Computed values

The reaction Hf(NMe2)4 → C8H23HfN4* + H* (by C-H scission; Hf(NMe2)4 = tetrakis(dimethylamido)hafnium) at a full inhibitor layer of benzenethiol (bound by PhSH → C6H5S* + ½ H2; 1.9 per nm²) on bare Ru(0001) (1.57 nm² cell, gas at 10 Pa) was studied in transition-state theory on r2SCAN+rVV10 (remark: not checked against measurements; the inhibitors move aside, over an unknown barrier; with estimated vibrations), where its Arrhenius activation energy of the reaction from the adsorbed state at 250 °C equals 0.55 eV, its log10 of the prefactor of the reaction from the adsorbed state in s⁻¹ at 250 °C equals 8.6, its base-10 logarithm of the unimolecular rate constant from the adsorbed state in s⁻¹ at 250 °C equals 3.3, its base-10 logarithm of the reverse rate coefficient in s⁻¹ at 250 °C equals 10.0 and its log10 of the reactive uptake coefficient at 250 °C equals -8.2.